DFT results

Formula & Symmetry & System & Method & Remark & Result \\
\hline
gaseous AlMe(OMe) & - & name: methoxo(methyl)aluminium & ωB97M-V//ωB97X-D3(BJ) & - & energy of the relaxed cation relative to the cation at the neutral geometry -0.95 eV; ΔE_relax (anion, neutral geometry → anion geometry) -0.29 eV \\
the reaction AlHCl2* → AlHCl* + Cl* on Al-terminated RuAl(100) & - & - & optB88-vdW//rev-vdW-DF2 & this method puts whole depositions too far uphill & ΔEr (each adsorbed species calculated separately) 0.34 eV \\
(111) surface of iridium with 25% of its fcc hollows occupied by oxygen in a 2×2 superstructure & - & C atom (in C4O4W; bonded to O and W, and to Ir of the surface) of reacted W(CO)6 (split into C4O4W (on Ir and O) and 2 × CO (on Ir)), coverage 0.98 per nm² & r2SCAN ΔSCF on r2SCAN+rVV10 geometries & its lab check passed, but had no case like this; other products may be lower & C 1s core-level binding energy relative to EF (calibrated against one experimental peak) 285.40 eV \\
free-standing (101) slab of tetragonal (P42/nmc) ZrO2 with 8 cation layers & - & indexed on a 3.6 × 3.6 × 5.2 Å cell, with 4 H2O taken up on each face per 45 Å² cell & r2SCAN+rVV10 & the same calculation in HSE06 missed its lab check; sensitive to the arrangement of H; the k-mesh can miss a band edge & bulk-referenced ionization potential (average of the two surfaces) 5.88 eV \\
CH4(a) → CH3(a) + H(a) on the Rh(211) facet & - & - & harmonic transition-state theory on optB88-vdW//rev-vdW-DF2 & the same calculation in rev-vdW-DF2 missed its lab check on barriers & log₁₀ of the forward rate constant kf (s⁻¹) at 200 °C 7.8; log₁₀ of the forward rate constant kf (s⁻¹) at 300 °C 8.5; log₁₀ of the forward rate constant kf (s⁻¹) at 400 °C 9.1; log10 of the reverse reaction rate per site in s⁻¹ at unit coverages and 300 °C 7.2; reactive sticking coefficient at 300 °C (log10) -2.9 \\
initially bare Al(111), after adsorbing 14.5 O per nm² & - & reaction 1/2 O2(g) → O(surface), 0.83 nm² cell & r2SCAN+rVV10 & this method missed its lab check & mean reaction energy between zero coverage and this coverage -5.10 eV; interval-averaged reaction energy (coverage from 10.9/nm² to the current coverage) -5.43 eV \\
gas-phase metathesis of Ga(CH3)3 with SiH3N(CH3)2 to form Ga(N(CH3)2)(CH3)2 and SiH3CH3 & - & - & PW6B95-D3(BJ)//ωB97X-D3(BJ) & not checked against measurements & enthalpy of the singlet transition state relative to the separated reactants at 298 K 49.4 kJ mol⁻¹ \\
Si(100)-(2×1), with one H on each dimer atom & - & reaction Ru(PhEt)(Et-chd) → Ru(PhEt)* + Et-chd (Ru(PhEt)(Et-chd) = (1-ethyl-1,4-cyclohexadiene)(ethylbenzene)ruthenium), 1.18 nm² cell & HSE06-D3(BJ)//r2SCAN+rVV10 & not checked against measurements; other bonds change too & ΔE_rxn (separated reactants → separated products) -0.81 eV \\
gas-phase dissociation Sn(vinyl)⁺ → Sn + C2H3⁺ & - & - & ωB97M-V//ωB97X-D3(BJ) & not checked against measurements; an atom's spin-orbit lowering may be too small & energy change on dissociation at 0 K 4.41 eV \\
cubic Sc2O3 & Ia-3 & B on Sc's site, on the 24d site with 6 O neighbours at a mean 2.12 Å & DD-RSH-CAM & the carriers may be the host's own; a charge may not be stable & maximum stable charge state 4 e \\
the gas-phase reaction Mo(NEt2)6 → Mo(NEt2)5 + NEt2 & - & - & a collision-limit estimate on PBE0-D3(BJ) & not checked against measurements; a species has a lower, rearranged form & log10 k∞ (s⁻¹), upper bound, 200 °C 12.6 \\
O vacancy with added F near the amorphous SiO2/amorphous InGaZnO4 interface (model 2) & - & 0.5 Å into the amorphous InGaZnO4 from interface 2 & HISS & one site in one model; the defect moves or rebonds away from this site; a lower structure may be missing; not checked against measurements & passivation reaction energy referenced to F2 molecules, with the Fermi level at mid-gap of amorphous InGaZnO4 (negative = exothermic) -3.01 eV; DFT reaction energy of HF passivation with 1/2 H2 by-product, EF at mid-gap in amorphous InGaZnO4 (negative values exothermic) 0.03 eV \\
the reaction TiBr2* → TiBr* + Br* on Si-terminated C54-TiSi2(111) & - & - & optB88-vdW//rev-vdW-DF2 & this method puts whole depositions too far uphill & ΔEr (each adsorbed species calculated separately) 0.17 eV \\
gaseous SiF3(Me-amd) & - & name: (N,N'-dimethylacetamidinato)trifluorosilane & ωB97X-D3(BJ) & - & shortest central atom–ligand distance d(Si–F) 1.603 Å; longest center-to-ligand Si–F distance 1.624 Å; shortest central atom–ligand distance d(Si–N) 1.788 Å; longest center-to-ligand Si–N distance 1.994 Å; θ_min(F–Si–F) 98 °; widest angle at silicon between two Si–F bonds 113 ° \\
oxidative addition reaction CuI + NH3 → CuH(NH2)I in the gas phase & - & - & PW6B95-D3(BJ)//ωB97X-D3(BJ) & the same calculation in ωB97M-V missed its lab check on transition metals' reaction enthalpies; a species has a lower, rearranged form; a species is a high-lying triplet, not what would really form & enthalpy of reaction at 298 K 211.5 kJ mol⁻¹ \\
the aqueous cleavage of the Ge-Si bond of GeH2(SiH3)-SiH3 (a cluster model of SiGe) by HF2⁻ with NH4⁺ & - & 3 further explicit waters, etchant at 1 mol/L, its parts already together, direct path with no adduct & r2SCAN-D4/SMD//B3LYP-D4 & this method missed its lab check; ωB97M-V's barriers for Ge and SiGe are far above those from measured etch rates & Gibbs free energy barrier at 25 °C (largest rise from the reactants or any preceding minimum) 163.1 kJ mol⁻¹; log10(k_Eyring/s⁻¹) per bond at 25 °C with 1 mol/L pre-associated etchant -15.8 \\
low-density amorphous structure of InGaZnO4 at 5.24 grams per cubic centimetre & - & Zn atom (neighbours O at 1.93, 1.96 and 2.00 Å; H at 1.62 Å; nearest metal Ga at 2.95 Å; 1.62 Å from the defect) at an O vacancy holding one H (charge +1; as H on metal; the missing O was bonded to 1 Ga and 2 Zn; nearest metals Ga at 1.6 Å, Zn at 2.0 Å, Zn at 2.1 Å, Zn at 3.4 Å and Ga at 3.6 Å) & HSE06 ΔSCF on r2SCAN geometries & not checked against measurements; a learned potential made the glass; without the cell's charged background, about 0.2 eV higher per unit of positive charge & EB(Zn 2p) − ⟨EB(Zn 2p, defect-free film)⟩ 0.12 eV \\
*Al(C2H5)2 + *ScI3 → *Al(C2H5)2I + *ScI2 on the mixed Al/Sc-terminated Al3Sc(111) surface & - & - & r2SCAN+rVV10//rev-vdW-DF2 & this method puts whole depositions too far uphill; an adsorbate has partly split & ΔEr (each adsorbed species calculated separately) 0.71 eV \\
gas-phase dissociation Ru(CO)3(NCMe) → Ru(CO)3 + MeCN & - & NCMe: acetonitrile & PBE0-D3(BJ)//ωB97X-D3(BJ) & not checked against measurements & ΔE_diss(0 K) 1.47 eV \\
the gas-phase dissociation LaCl2(NHMe) → LaCl(NHMe) + Cl & - & - & ωB97M-V//ωB97X-D3(BJ) & not checked against measurements & ΔE_diss(0 K) 5.50 eV \\
isolated neutral Co–Re atom pair & - & lowest electronic state found, spin-unrestricted & scalar-relativistic r2SCAN & - & net number of unpaired electrons at 0.7 Å 4; net number of unpaired electrons at 0.8 Å 4; net number of unpaired electrons at 0.9 Å 4; net number of unpaired electrons at 1 Å 4; net number of unpaired electrons at 1.1 Å 4; net number of unpaired electrons at 1.2 Å 2 \\
monoclinic HfO2 & - & pair made of interstitial H and F at the O position (H_i–F_O), on the O site with 3 Hf neighbours at a mean 2.08 Å, net spin 1 μB at charge -1 and 0 μB at charge -2, in a metastable form at charge -2 & r2SCAN & one charge is never the lowest (negative U); one charge would lose its carrier to a band; such values missed their lab check & structural relaxation energy of the q = -1 state from the atomic positions of the q = -2 state 0.64 eV; Huang–Rhys factor S for relaxation in charge state -1 from the geometry of charge state -2 18; effective phonon energy at charge -1, -1/-2 configuration coordinate 24 meV; effective phonon energy at charge -2, -1/-2 configuration coordinate 22 meV \\
Ru(OAc)2 + OAc dissociation channel of the isolated Ru(OAc)3 molecule & - & - & ωB97M-V//ωB97X-D3(BJ) & not checked against measurements & ΔE_diss(0 K) 3.37 eV \\
Cu & Fm-3m & step edge parallel to [001] between (110) terraces, unreconstructed, one layer high, from the vicinal (210) surface with terraces 3.8 Å wide & r2SCAN+rVV10 on rescaled PBEsol geometries & this method missed its lab check & step energy per repeat unit along the edge 176 meV; step formation energy β per unit length 49.4 meV/Å \\
ordered Hf0.5Zr0.5O2 & Cmmm & In at the Hf position (In_Hf) & r2SCAN & - & N_unpaired (q = 0) 1; N_unpaired (q = -1) 0.0 \\
step in which adsorbed CH3C(O)C(CH)CH2 and adsorbed O react to give adsorbed CH2C(CH)C(CH2)O and adsorbed OH on Ru(10-11) & - & - & r2SCAN+rVV10//rev-vdW-DF2 & not checked against measurements & ΔEr (each adsorbed species calculated separately) 0.20 eV \\
beta-Si3N4 & P63/m & Pd on Si's site & r2SCAN with HSE06 band edges & - & lowest charge state that is stable -4 e \\
amorphous indium zinc oxide with an atomic In:Zn ratio of 1:2 & - & Zn atom (neighbours O at 1.89, 1.92 and 1.92 Å; nearest metal Zn at 3.06 Å; 2.65 Å from the defect) at an O vacancy (charge +2; the missing O was bonded to 1 In and 3 Zn; nearest metals In at 2.3 Å, Zn at 2.4 Å, Zn at 2.5 Å, Zn at 2.7 Å and Zn at 3.3 Å) & LAK ΔSCF on r2SCAN geometries & not checked against measurements; a learned potential made the glass; without the cell's charged background, about 0.2 eV higher per unit of positive charge & EB(Zn 2p) − ⟨EB(Zn 2p, defect-free film)⟩ 0.63 eV \\
gas-phase reaction HN(CH3)2 + Si(CH3)(OSiH3)3 → CH4 + Si(OSiH3)3(N(CH3)2) & - & second reactant: a molecular model of a methyl; surface modeled: a low-k organosilicate & ωB97X-D3(BJ) & - & ΔrS(298 K, 1 bar) -17.0 J/(mol K); ZPE contribution to the enthalpy of reaction -5.1 kJ mol⁻¹ \\
gaseous TaCl4(StBu) & - & name: (tert-butanethiolato)tetrachlorotantalum & ωB97M-V//ωB97X-D3(BJ) & - & Ta 5d character of the excess-electron orbital in the relaxed anion 68 %; Cl 3p character of the excess-electron orbital in the relaxed anion 18 %; fraction of the excess-electron orbital not spanned by the occupied free-atom shells at the anion equilibrium geometry 8 %; rms radius of the added electron's orbital at the anion equilibrium geometry 1.8 Å \\
methylated a-SiO2 representing SiOCH, with surface densities of 2.8 nm⁻² for Si-CH3 and 1.4 nm⁻² for OH & - & SiH2I2 adsorbed, 1.45 nm² cell, gas at 10 Pa & transition-state theory on r2SCAN+rVV10 & not checked against measurements; one patch of a glass that a learned potential made; the slab may have a lower form & log10(θ) at adsorption-desorption equilibrium for the intact molecule, 250 °C, reactions ignored -8.5 \\
clean W(110) & - & reaction [C5H4N]* + MoO2Cl2 → Cl* + [C5H4N]MoO2Cl* at a full inhibitor layer of pyridine (bound by pyridine → C5H4N* + ½ H2; 4.7 per nm²), less one molecule per cell,, 1.48 nm² cell & rev-vdW-DF2//r2SCAN+rVV10 & not checked against measurements & reaction energy to the adsorbed products, relative to the separated reactants -2.23 eV \\